DFT results

[r2SCAN meta-GGA] SnGeSiN4 (P21/m) (remark: doubtful): hole mass (harmonic mean over directions) = 1.742 m_e
[DFT (PBEsol)] Ga2InN6Y3 (Cm): hole mass (harmonic mean over directions) = 0.572 m_e
[DFT (PBE)] scandium niobate (I-4m2) (remark: doubtful): hole mass (harmonic mean over directions) = 2.099 m_e
[DFT (PBEsol)] ordered Na0.75Li0.25S (P-6m2): hole mass (harmonic mean over directions) = 0.791 m_e
[DFT (PBEsol)] CaCdF4 (C2/m) (remark: doubtful): hole mass (harmonic mean over directions) = 4.125 m_e
[SCAN] 3R-tungsten disulfide (R3m), atomically thin sheet, 2 layers: hole mass (harmonic mean over directions) = 0.945 m_e
[DFT (PBE)] 2H-CdI2 (P-3m1), sheet, 2 layers: hole mass (harmonic mean over directions) = 0.584 m_e
[rev-vdW-DF2] ordered Hf0.5Zr0.25Ti0.25NBr (Fmm2), atomically thin sheet, 2 layers: hole mass (harmonic mean over directions) = 0.387 m_e
[r2SCAN meta-GGA] ScInGa2O6 (R3) (remark: doubtful): hole mass (harmonic mean over directions) = 1.925 m_e
[r2SCAN meta-GGA] C3O8Si (C2): hole mass (harmonic mean over directions) = 1.788 m_e, highest zone-centre vibration of the computed cell = 1253 cm⁻¹, energy of mixing from SiO2 and CO2 in the P41212 structure = 32.58 meV/atom
[AM05] ordered In0.2Ga0.4Al0.4Sb0.4As0.6 (Cm) (remark: doubtful: the gap is so narrow that the bands may be inverted): hole mass (harmonic mean over directions) = 0.053 m_e
[DFT (PBEsol)] ordered Zn0.5Cd0.5Rh2O4 (F-43m) (remark: doubtful): hole mass (harmonic mean over directions) = 2.121 m_e
[r2SCAN meta-GGA] ordered Zn0.5Cd0.5Te0.25Se0.5S0.25 (P2): hole mass (harmonic mean over directions) = 0.262 m_e, energy of mixing from Zn4TeSe2S and Cd4TeSe2S in the P-42m structure = 14.05 meV/atom
[rev-vdW-DF2] SnPt2S2Se4 (C2), sheet, 1 layer: hole mass (harmonic mean over directions) = 0.945 m_e
[vdW-DF-cx] InN6Sc5 (Cmmm): hole mass (harmonic mean over directions) = 0.333 m_e
[DFT (PBE)] ordered Cd0.2Hg0.4Zn0.4Te (Cm): hole mass (harmonic mean over directions) = 0.115 m_e
[DFT-LDA] ordered Ge1.5SnSi0.5N4 (Pm): hole mass (harmonic mean over directions) = 1.748 m_e
[DFT (PBEsol)] ordered CdAl0.5Ga1.5S4 (C2): hole mass (harmonic mean over directions) = 0.469 m_e, energy of mixing from CdGa2S4 and CdAl2S4 in the I-4 structure = 0.349 meV/atom
[r2SCAN meta-GGA] GeSb2Se4 (R3m): hole mass (harmonic mean over directions) = 0.151 m_e
[DFT-LDA] r-BN (R3m), sheet, 1 layer: hole mass (harmonic mean over directions) = 0.617 m_e
[DFT (PBE)] Ga3S2Sb3Se6Te, atomically thin sheet: hole mass (harmonic mean over directions) = 0.355 m_e
[DFT (PBE)] Mg2ZnCdSn4O12 (Pm) (remark: doubtful): hole mass (harmonic mean over directions) = 3.323 m_e
[PBE+D3(BJ)] beta-tellurium dioxide (Pbca), atomically thin sheet, 1 layer: hole mass (harmonic mean over directions) = 0.690 m_e
[DFT (PBE)] BaCa4F12Sr (C2/m) (remark: doubtful): hole mass (harmonic mean over directions) = 2.556 m_e